Computed values

With WC, we obtain for orthorhombic CsLiTa2O6 [Amm2] (remark: doubtful: it includes the strain energy of another functional's geometry) a formation energy from the elements of -2.56 eV atom⁻¹.
With DFT (PBEsol), we obtain for tetragonal Ca2WTeO8 [I-4] a calculated bandgap energy of 2.77 eV.